Calculated properties

1. MgCd4S4Te [I-4m2]: PBE elastic stiffness constant C33 58.16 GPa, elastic stiffness constant C44 22.60 GPa, VRH Poisson's ratio 0.350, polycrystalline longitudinal elastic wave velocity vl 4.009 km/s, polycrystalline transverse sound velocity 1.924 km/s, θD^el 214.1 K
2. SnGa3, (010) film, about 8 Å thick (on the ordered crystal's own axes): PBE work function 4.25 eV